DFT results

With r2SCAN, we obtain for Fe2PtAl3 (space group P4/mmm) a magnetic moment of 0.0 μB/atom. With WC, we obtain for FeRhAl2 (space group P4/mmm) (on the lattice of FeCoAl2) a magnetic moment of 0.0 μB/atom. Calculations on BaMnOsO6 (space group P312) (spins parallel) with r2SCAN yield a magnetic moment of 0.3 μB/atom. With PBEsol+SOC, we obtain for Fe5Al3 (space group Im-3m) (+2% biaxial strain in the (001) plane) a magnetic moment of 0.6 μB/atom. With r2SCAN, we obtain for Ga1 Mn1 Pd2 (space group Fm-3m) a magnetic moment of 1.1 μB/atom. With r2SCAN, we obtain for MnNiZn2 (space group I4/mmm) (at 3 GPa) a magnetic moment of 1.0 μB/atom. With PBEsol, we obtain for ordered VPdGe0.5Si0.5 (space group Pmc2_1) (in the unit cell of Ta2Pd2GeSi) a magnetic moment of 0.3 μB/atom. Calculations on Co1 Ni4 Pt3 (space group Imm2) (biaxially strained by +2% in the (100) plane) with LDA (VWN) yield a magnetic moment of 0.7 μB/atom. Calculations on Bi1 Fe1 Nb1 O6 Sr1 (space group R3) with PBEsol+SOC yield a magnetic moment of 0.4 μB/atom. With HSE06, we obtain for ordered Ba0.5Ca0.5Mn2As2 (space group Pm) (remark: not the ground state) a magnetic moment of 1.7 μB/atom. With HSE06, we obtain for Co4AgRu5 (space group P4/mmm) (+2% uniaxial strain along [100]) (remark: doubtful) a magnetic moment of 1.7 μB/atom. Calculations on Cd5 Cu1 O6 (space group P31m) with HSE06 yield a magnetic moment of 0.1 μB/atom.